Mo2Al [P-3m1], (10-11) surface, 6.6 Å film; r2SCAN+SOC (remark: doubtful: it includes the strain energy of another functional's geometry); surface formation energy: 2.54 J/m2
orthorhombic SrWO4 (strontium tungstate) [Cmc2_1], (110) slab, film 3.7 angstroms in thickness; PBEsol; surface formation energy: 0.43 J/m2
UPS [P4/nmm], (100) surface, 3.7 Å film; MACE-MPA-0 (machine-learned potential); surface formation energy: 0.82 J/m2
tetragonal Cd1 Na2 O4 Ti1 [I-4], (100) slab, film 10.2 angstroms in thickness; PBEsol; surface formation energy: 0.86 J/m2
PdAuBi4 [P21/c], (010) surface, 13.6 Å film; HSE06 (remark: doubtful: it includes the strain energy of another functional's geometry); surface formation energy: 0.32 J/m2
Mg2YPd4Al [R-3m], (10-10) surface, 3.9 Å film; PBEsol; surface formation energy: 1.39 J/m2
orthorhombic Sb1 Ti5 [Cmmm], (010) slab, film 19.5 angstroms in thickness; LDA (remark: doubtful: it includes the strain energy of another functional's geometry); surface formation energy: 2.48 J/m2
In4GaAs2Sb3 [I-4m2], (100) surface, 8.9 Å film; PET-MAD-S 1.6 (machine-learned potential); surface formation energy: 0.47 J/m2
rhombohedral Al1 Ba2 Pt2 [R-3m], (11-20) slab, film 6.5 angstroms in thickness; HISS (remark: doubtful: it includes the strain energy of another functional's geometry); surface formation energy: 0.60 J/m2
monoclinic Mo3 Nb2 [C2/m], (100) slab, film 6.5 angstroms in thickness; PBEsol; surface formation energy: 3.09 J/m2
tetragonal C1 Fe1 La1 N1 [P4/nmm], (100) slab, film 7.2 angstroms in thickness; PET-OMat-S (machine-learned potential); surface formation energy: 1.47 J/m2
TiMo2 [P-3m1], (10-11) surface, 8.9 Å film; PBEsol; surface formation energy: 2.91 J/m2
Ta3Al [Cmcm], (001) surface, 7.0 Å film; optB88-vdW (remark: doubtful: it includes the strain energy of another functional's geometry); surface formation energy: 2.45 J/m2
orthorhombic Br5 Fr4 Rb1 [Immm], (010) slab, film 3.6 angstroms in thickness; HSE06; surface formation energy: 0.09 J/m2
trigonal Co2 La6 Rh1 [P-31m], (10-10) slab, film 12.1 angstroms in thickness; HSEsol (remark: doubtful: it includes the strain energy of another functional's geometry); surface formation energy: 0.99 J/m2
tetragonal ordered Hf2Sn0.5Ge0.5 [P4/mcc], (101) slab, film 8.4 angstroms in thickness; HSE06 (remark: doubtful: it includes the strain energy of another functional's geometry); surface formation energy: 1.85 J/m2